{"compound": "SnSb2Te4", "space_group": "R-3m", "system": "Re(Sb) center, 1 in 8", "method": "HSE06 hybrid DFT", "computed energy gap between occupied and unoccupied states [eV]": 0.000}
{"compound": "ZrTi7N8", "space_group": "Cmmm", "system": "neutral N vacancy (site 2 of 3), 32-atom cell", "method": "r2SCAN meta-GGA", "average outward displacement of the defect's nearest neighbors [Å]": 0.067, "maximum change in position of a host atom [Å]": 0.098}
{"compound": "CaAl2O4", "space_group": "P21/m", "method": "DFT-LDA", "computed largest energy gap near the Fermi level [eV]": 4.904, "computed energy gap between occupied and unoccupied states [eV]": 4.904}
{"compound": "AgZnGaS3 (0 1 0)", "space_group": "Cm", "system": "5.7 Å film", "method": "DFT (PBEsol)", "computed Eg (direct) [eV]": 1.756}
{"compound": "CoAgAl2", "space_group": "Fm-3m", "system": "Co(Ag)[0] center, 32-atom cell", "method": "r2SCAN meta-GGA", "electronic density of states near the Fermi level (within about 0.4 eV) [states/eV per atom]": 0.558}
{"compound": "V3SnO8", "space_group": "P2", "system": "Bi substituting for V (site 2 of 3), 1 in 6", "method": "DFT (PBEsol)", "electronic density of states near the Fermi level (within about 0.4 eV) [states/eV per atom]": 0.394, "degree of spin polarisation around EF [%]": 72.71, "M_tot per cell [μ_B]": 3.999, "max. atomic spin moment ms [μ_B]": 1.149}
{"compound": "AuCuIn", "system": "(001) film, about 14 Å thick (on the ordered crystal's own axes), with Pd for the outermost In", "method": "DFT (PBEsol)", "work function Φ [eV]": 5.15}
{"compound": "ZrNbNO3", "space_group": "P21", "system": "Hf(Zr) center, 1 in 4", "method": "TM", "remark": "doubtful: it includes the strain energy of another functional's geometry", "ΔE_sub [eV]": -0.31}